Calculated properties

Formula & System & Method & Remark & Energy change of reaction from isolated reactants to adsorbed products [eV] \\
\hline
bare Ru(0001) & reaction RuCp2 → C10H9Ru* + H* (by C-H scission; RuCp2 = bis(cyclopentadienyl)ruthenium) at a full inhibitor layer of 3-hexyne (bound by hexyne → C6H9* + ½ H2; 3.2 per nm²), less one molecule per cell,, 1.57 nm² cell & r²SCAN+rVV10 & not checked against measurements & 0.11 \\